DFT results

* CsLiPbF6 (P312): r2SCAN electron effective mass 1.30 electron masses
* BiMoO4F (C2/m): r2SCAN electron effective mass 2.70 electron masses
* Na6Po2O (P-3m1): r2SCAN electron effective mass 0.17 electron masses
* pyrochlore erbium ruthenate: r2SCAN electron effective mass 1.30 electron masses
* melilite-type Pb2ZnSi2O7: r2SCAN electron effective mass 0.39 electron masses
* C6H14O6 (P21): r²SCAN+rVV10 electron effective mass 2.70 electron masses
* MnSnO3 (manganese metastannate) (C2/c): r²SCAN+U electron effective mass 0.34 electron masses
* Na4Se3S (P3m1): r2SCAN electron effective mass 0.43 electron masses